Simulation summary

[DFT (PBEsol)] t-ZrO2:Mg (P42/nmc) with 6.25% Mg on the cation sublattice and 3.12% charge-compensating V_O on the O sublattice, epitaxially strained to the (111) plane of the polar phase at -2% biaxial strain, in its own lowest-energy orientation, single Zr30Mg2O62 SQS (remark: not checked against measurements): direction-averaged optical permittivity = 5.39
[ωB97X-D3(BJ)] gaseous HCNH⁺, singlet, cation of: iminomethyl radical: carbon–hydrogen bond length = 1.084 Å, C–N distance = 1.129 Å, nitrogen–hydrogen bond length = 1.016 Å
[DFT (r2SCAN)] HfO2 (P2_1/c, monoclinic), cleavage along the (100) plane, monoclinic baddeleyite phase, a < b < c, β = 100°, cleaved between atomic layers 0.72 Å apart, both surfaces O-terminated (remark: on a k-mesh that may miss the band edges): computed electronic band gap (cleaved without relaxation, surfaces far apart) = 3.28 eV
[PBEsol ΔSCF on r2SCAN+rVV10 geometries] non-crystalline SiO2 carrying 4.1 Si-CH3 terminations per nm² of surface, Cl atom (bonded to Si of the surface) of reacted SiCl4 (split into Cl3Si (on O) and Cl (on Si)), surface concentration Γ = 0.69 nm⁻² (remark: not checked against measurements; one small patch, and a learned potential made the glass; other products may be lower): ΔE_B(Cl 2p3/2) relative to Si-bonded Cl in SiCl4 gas = -1.53 eV
[PBEsol + a Boltzmann size-effect model] hexagonal TaSi2, monocrystalline, zero surface specularity, mean over crystallographic orientations (remark: not checked against measurements; its bulk resistivity comes from a calculation that missed its lab check): ρ_film (5 nm, 295 K) = 55.1 μΩ·cm, ρ_film (10 nm, 295 K) = 44.6 μΩ·cm, ρ_film (20 nm, 295 K) = 39.1 μΩ·cm, ρ_film (50 nm, 295 K) = 35.9 μΩ·cm
[rev-vdW-DF2] SiCl2SiCl3 adsorbed on Si-terminated CoSi2(111) precovered with 2.7 Co per nm², 1.12 nm² cell (remark: an adsorbate has partly split): d(Si_ads–Co_surf), shortest = 2.19 Å, shortest Si_ads–Si_surf distance = 2.39 Å, d(Cl_ads–Co_surf), shortest = 2.28 Å, length of the longest Cl-Si bond within the adsorbed species = 2.23 Å, intramolecular Si–Si bond length of the adsorbed species = 2.88 Å
[DFT (r2SCAN)] amorphous ternary oxide containing gallium and zinc in a mole ratio of 1 to 5, Zn atom (neighbours O at 1.89, 1.89, 1.97 and 2.27 Å; nearest metal Zn at 2.52 Å; 2.69 Å from the defect) at an O vacancy (charge +1; the missing O was bonded to 1 Ga and 3 Zn; nearest metals Ga at 1.7 Å, Zn at 1.9 Å, Zn at 2.2 Å, Zn at 2.7 Å and Zn at 3.3 Å) (remark: not checked against measurements; a learned potential made the glass; the structure isn't a minimum in HSE06; the isotropic part lacks core polarization; this form is never the stable one in HSE06): ⁶⁷Zn isotropic hyperfine parameter A_iso = -6.7 MHz, ⁶⁷Zn hyperfine tensor eigenvalue closest to zero = -6.2 MHz, principal value of A(⁶⁷Zn) with the second-largest magnitude = -6.7 MHz, largest-magnitude ⁶⁷Zn A-tensor principal component = -7.2 MHz
[r2SCAN+rVV10//rev-vdW-DF2] the reaction Zn(C2H5)F* → ZnF* + C2H5* on Ru(0001) (remark: the same calculation in rev-vdW-DF2 missed its lab check; the saddle is mainly another motion than the bond's breaking): activation barrier relative to the adsorbed reactant = 0.13 eV, energy of the activated complex relative to the reactant in the gas phase = -1.74 eV
[PBEsol + a Boltzmann size-effect model] CsCl-type PdAl, monocrystalline, zero surface specularity, mean over crystallographic orientations (remark: not checked against measurements; its bulk resistivity comes from a calculation that missed its lab check): ρ_film (5 nm, 295 K) = 16.1 μΩ·cm, ρ_film (10 nm, 295 K) = 12.2 μΩ·cm, ρ_film (20 nm, 295 K) = 9.97 μΩ·cm, ρ_film (50 nm, 295 K) = 8.56 μΩ·cm
[r2SCAN-D4/SMD//B3LYP-D4] hydrolytic Ge–O scission in aqueous acid (H3O⁺) of the Ge(OH)3-OSiH3 cluster representing the oxide of SiGe, associative pathway, 3 additional explicit waters, etchant concentration 1 mol/L (remark: this method missed its lab check; probably too high, as the hydronium must stay beside the bond): G_rel of the reactant complex (RC) at 25 °C, with the infinitely separated reactants set to zero = 23.5 kJ mol⁻¹, first transition-state free energy referenced to the reactants at infinite separation (germanium–oxygen bond formation, 25 °C) = 44.3 kJ mol⁻¹, ΔG(INT1, adduct) at 25 °C relative to separated reactants = 39.2 kJ mol⁻¹, ΔG(IM2) relative to isolated reactants (adduct, T = 25 °C) = 50.1 kJ mol⁻¹, Gibbs energy of the third activated complex (breaking of the Ge-O bond and transfer of H) minus that of the separated reactants at 25 °C = 54.1 kJ mol⁻¹, product-complex free energy at 25 °C, referenced to the free reactants = 39.5 kJ mol⁻¹
[hybrid DFT (HSE06)] diamond cubic Si (Fd-3m), Al on Si's site next to N on Si's site, charge -1, spin 1/2, about Cs symmetry, nucleus: Si with 4 Si at 2.36 Å, 5.87 Å from the atom with the most spin (remark: the isotropic part lacks core polarization): A_iso(²⁹Si) = -17.9 MHz, ²⁹Si anisotropic hyperfine parameter b (with A∥ = a + 2b) = -1.84 MHz
[binary-encounter-Bethe (BEB) theory on Hartree-Fock orbitals with an ωB97M-V threshold] gaseous ZnMe(dmp), name: (3-dimethylaminopropyl)(methyl)zinc (remark: not checked against measurements): electron-impact ionisation rate coefficient for Maxwellian electrons at kT = 2 eV = 6.2e-16 m³/s, electron-impact ionisation rate coefficient for Maxwellian electrons at kT = 3 eV = 4.4e-15 m³/s, electron-impact ionisation rate coefficient for Maxwellian electrons at kT = 5 eV = 2.7e-14 m³/s, electron-impact ionisation rate coefficient for Maxwellian electrons at kT = 10 eV = 1.4e-13 m³/s
[PBE0-D3(BJ)/SMD//B3LYP-D4] H3O⁺-assisted hydrolysis of In(OH)2(H2O)–SbH2 (a cluster mimicking InSb) at the In–Sb bond in water, 3 extra explicit H2O, [etchant] = 1 M, hydrolysis pathway (remark: this method missed its lab check; the change with temperature is unreliable; the metal has fewer neighbors than in many solids, so may react far more easily than its film; the metal may hold too few waters; ωB97M-V's barriers on metals are below measured ones): decadic logarithm of the Eyring–Polanyi rate per bond in s⁻¹ at 80 °C with etchant at 1 mol dm⁻³ = -5.3, decadic logarithm of the Eyring–Polanyi rate per bond in s⁻¹ at 160 °C with etchant at 1 mol dm⁻³ = -1.9
[r2SCAN-D4/SMD//B3LYP-D4] breaking of the Si-O bond in a cluster model of SiO2, Si(OH)2F-OSi(OH)3, by aqueous H2O2 along a pathway that preserves the latter's O-O bond, associative pathway, 3 additional explicit waters, etchant concentration 1 mol/L (remark: this method missed its lab check): Gibbs energy of activation at 25 °C taken as the largest increase from the reactants or any preceding minimum = 69.8 kJ mol⁻¹, decadic logarithm of the Eyring–Polanyi rate per bond in s⁻¹ at 25 °C with etchant at 1 mol dm⁻³ = 0.6
[PBEsol on HSE06 geometries] C (Fd-3m), B on C's site next to a vacancy of C, charge 0, spin 1/2, about Cs symmetry, nucleus: C with 4 C at 1.54 to 1.56 Å, 2.44 Å from the atom with the most spin, mean of 2 alike, the higher in isotropic coupling's size of 2 such (remark: may be spin-contaminated): ¹³C Fermi contact term a = 19.8 MHz, dipolar ¹³C hyperfine coupling constant T (A∥ = a_iso + 2T) = 3.24 MHz, net unpaired spin inside the atomic Voronoi polyhedron = 0.025 electrons
[PBEsol ΔSCF on r2SCAN+rVV10 geometries] bare RuAl(110), O atom (bonded to Mo, and to Al and Ru of the surface) of intact adsorbed MoO2Cl2, coverage 1.00 per nm² (remark: its lab check passed, but had no case like this; partly dissociated, with a bond stretched by over 18%; at best metastable, as a reacted form is lower): O 1s XPS peak position on a Fermi-referenced binding-energy scale calibrated with one measured line = 530.39 eV
[ωB97M-V//ωB97X-D3(BJ)] gas-phase dissociation nBuSH⁺ → CH3CH2CH2CH2S⁺ (rearranged) + H, parent molecule: 1-butanethiol (remark: not checked against measurements): D(0 K) = 0.83 eV
[r2SCAN+rVV10] β-Si3N4(0001) with 6.0 NH2/nm² and 6.0 NH/nm², band of the symmetric N-H stretch of weakly hydrogen-bonded NH2 bonded to Si (2 modes per cell) at the reacting site before the step N-H* + SiMe3Cl → N-SiMe3* + HCl, cell area 1.5 nm² (remark: such values missed their lab check in r2SCAN+rVV10; rough for a hydrogen-bonded group): Morse estimate of the anharmonic vibrational wave number = 3339 1/cm
[rev-vdW-DF2] AlH(CH3)I adsorbed on Al-terminated Al3Ta(110) (remark: this method missed its lab check): adsorption energy ΔE_ads (exothermic negative) = -2.13 eV, formation energy (reference phases: Al(s), CH4(g), HI(g), H2(g)) = -2.03 eV
[transition-state theory on rev-vdW-DF2//r2SCAN+rVV10] amorphous TiO2 surface bearing 4.1 OH groups per nm², reaction Ru(tmm)(CO)3 → Ru(tmm)(CO)2* + CO (Ru(tmm)(CO)3 = tricarbonyl(trimethylenemethane)ruthenium) at a full inhibitor layer of acetic acid (bound by AcOH + OH* → C2H3O2* + H2O; 4.1 per nm²), 1.46 nm² slab cell, gas phase at 10 Pa (remark: not checked against measurements; an unconfirmed saddle; one patch of a glass that a learned potential made; with estimated vibrations): Arrhenius activation energy at 250 °C, relative to the adsorbed state = 1.93 eV, log10(k/s⁻¹) from the adsorbed state at 250 °C = -5.8, log10 of the backward rate constant (s⁻¹) at 250 °C = 8.6, lg of the reactive collision probability at the surface at 250 °C = -17.9
[r2SCAN ΔSCF on r2SCAN+rVV10 geometries] bare Rh(111) surface, C atom (bonded to 3 H and C; one of 2 alike) of intact adsorbed iPrOH, surface concentration Γ = 1.01 nm⁻²: C 1s XPS peak position on a Fermi-referenced binding-energy scale calibrated with one measured line = 284.55 eV
[detailed balance with unit sticking on RPBE//rev-vdW-DF2] WI4/W(110) (remark: the same calculation in rev-vdW-DF2 missed its lab check on binding energies; some starts fell apart, so it may be short-lived): base-10 logarithm of the desorption rate constant in s⁻¹ at 200 °C = -31.7, base-10 logarithm of the desorption rate constant in s⁻¹ at 300 °C = -23.0, base-10 logarithm of the desorption rate constant in s⁻¹ at 400 °C = -16.9
[DFT (r2SCAN)] amorphous In-Ga-Zn oxide (In:Ga:Zn = 2:1:2), Ga atom (bonded to 4 O; 2.34 Å from the defect) at an O vacancy (charge +2; the missing O was bonded to 2 Ga and 1 Zn; nearest metals Zn at 2.1 Å, Ga at 2.3 Å, Ga at 2.8 Å, Zn at 3.1 Å and In at 3.1 Å) (remark: not checked against measurements; a learned potential made the glass; without the cell's charged background, about 0.2 eV higher per unit of positive charge; with the core hole its sign may differ): initial-state Ga 1s core-level binding energy shift relative to the Ga average in the defect-free film = -0.08 eV, Ga 1s binding energy shift without final-state effects, relative to the same atom in the absence of the defect = -0.03 eV
[LAK on r2SCAN geometries] low-density amorphous InGaZnO4 (5.24 g/cm³), Zn atom (bonded to 4 O; 2.98 Å from the defect) at interstitial H (charge -1; as a hydroxyl; nearest metals Ga at 2.6 Å, In at 2.7 Å, In at 2.7 Å, In at 2.9 Å and Zn at 3.0 Å) (remark: such values missed their lab check; a learned potential made the glass; metals trap two of the electrons, and in HSE06 such forms are almost never as stable as charge +1; includes a lasting rearrangement of the glass): ⁶⁷Zn quadrupole coupling constant (C_Q) = -28.6 MHz
[DFT (r2SCAN)] Si2N2O (Cmc21), P on Si's site next to interstitial H, charge 0, C1 symmetry, atom: the defect's P, with 1 H, 1 O and 3 N as neighbours: Einstein frequency along the stiffest axis (all other atoms fixed) = 658 1/cm, Einstein wavenumber along the intermediate principal axis (all other atoms fixed) = 600 1/cm, lowest principal Einstein frequency of the atom with the rest of the lattice held fixed = 557 1/cm
[LAK] interstitial O in a heterostructure of monoclinic HfO2(001) between TaC(001) electrodes, interface #1, 2.6 Å from the electrode's outermost atomic layer, 7.5×10¹³/cm² (remark: one site in one model; the defect moves or rebonds away from this site; includes a wider rearrangement of the stack; not checked against measurements): ΔE_f at the gate-electrode Fermi level, O2 molecules as reference = -4.20 eV
[r2SCAN+rVV10//rev-vdW-DF2] reaction IrCp(CO)2* → Ir(cyclo[CCHCHCHCH])(CO)2* + H* on Al/Ir-terminated IrAl(110) (remark: this method puts whole depositions too far uphill): energy change of the surface reaction, each species adsorbed on its own = -0.24 eV
[HSE06 on r2SCAN geometries] amorphous In-Ga-Zn oxide (In:Ga:Zn = 2:2:1), Zn atom (bonded to 4 O at 1.91 to 2.07 Å), defect-free, quenched sample 8 (remark: such values missed their lab check; a learned potential made the glass): ⁶⁷Zn quadrupole coupling constant (C_Q) = 20.0 MHz
[optB88-vdW//rev-vdW-DF2] reaction Ni(Cp)* → Ni(cyclo[CCHCHCHCH])* + H* on Ni/Si-terminated NiSi(111) (remark: the same calculation in rev-vdW-DF2 missed its lab check; a much lower path may exist): activation barrier relative to the adsorbed reactant = 1.62 eV
[LAK + Landauer transport] fcc Rh(111) / 1 atomic plane of hcp Ru(0001) / fcc Rh(111) junction, listed from the bottom up, strained by up to 0.4%, close-packed rows parallel, the two leads twinned (remark: the same calculation in r2SCAN missed its lab check on sharp joins of pure metals; an idealized interface): resistance-area product = 0.246 fΩ m², mean probability of electron backscattering at the interface = 35.4 %, area-normalised Landauer conductance, G/A = 1.437 ×10¹⁵ S/m²
[DFT (r2SCAN)] amorphous ternary oxide containing indium and zinc in a mole ratio of 1 to 2, Zn atom (bonded to 4 O; 3.86 Å from the defect) at an O vacancy (charge 0; the missing O was bonded to 2 In and 2 Zn; nearest metals In at 2.0 Å, Zn at 2.0 Å, Zn at 2.1 Å, In at 2.4 Å and Zn at 3.4 Å) (remark: such values missed their lab check; a learned potential made the glass; it may ionize in a larger cell): ⁶⁷Zn quadrupole coupling constant (C_Q) = -16.3 MHz, electric field gradient asymmetry parameter = 0.28
[HISS] self-trapped holes (a peroxide at charge +2) in amorphous In-Zn oxide (In:Zn = 1:5), on atoms within a few Å of an O site at the top of the valence band, originally bonded to Zn at 1.94 Å, Zn at 1.99 Å, Zn at 2.03 Å, Zn at 2.06 Å (remark: a learned potential made the glass; not checked against measurements, and a related check on crystals missed; one site in one model; includes a lasting rearrangement of the glass): (+2/0) CTL below the CBM = 2.03 eV, (+2/0) CTL above the VBM = 1.05 eV